formula & space group & system & method & remark & axial ⁹¹Zr hyperfine coupling b (A∥ = a + 2b) [MHz] \\
\hline
monoclinic ZrO2 & P21/c & F on O's site next to interstitial H, charge +1, spin 1/2, on the O site with 3 Zr at a mean 2.09 Å, about C1 symmetry, nucleus: Zr with 7 O at 2.07 to 2.31 Å, 3.31 Å from the atom with the most spin & r²SCAN on HSE06 geometries & hardly checked against measurements for such a metal; this charge is never the stable one; the orbital term is left out, and may be large; the isotropic part lacks core polarization; in a test radical the isotropic part was over 25% off the all-electron value & -1.64 \\
HfZrO4 & Pc & Al on Zr's site, polar orthorhombic phase, Hf and Zr in alternate (001) planes, charge 0, spin 1/2, about C1 symmetry, nucleus: Zr with 7 O at 2.03 to 2.31 Å, 4.79 Å from the atom with the most spin & r²SCAN on HSE06 geometries & a lower, rearranged state exists; the isotropic part lacks core polarization; in a test radical the isotropic part was over 25% off the all-electron value & -0.79 \\